When Hf on the Sc site (HfSc) in tetragonal strontium scandium antimonide (SrScSb) in P4/nmm, No. 129 (1 in 8) is calculated with PET-OMat-S (machine-learned potential), the energy of substitution is 0.67 eV. We ran MVS on Gd on the Sc site (GdSc) in wolframite-type ScNbO₄ in P2/c, No. 13 (1 in 4) and found that its net spin magnetic moment per cell is 7 μB and its largest on-site spin moment is 6.745 μB. We ran vdW-DF-C09 on the trigonal intermetallic Y₃IrAg₂(10-10) surface in P-3m1, No. 164 (12.8 Å film) (remark: doubtful: it includes the strain energy of another functional's geometry) and found that its surface energy per unit area is 1.52 J m⁻². We ran HSE06 on monoclinic Ca₃Hg₂As₂P₂ in Cm, No. 8 and found that its enthalpy of formation is -0.76 eV atom⁻¹.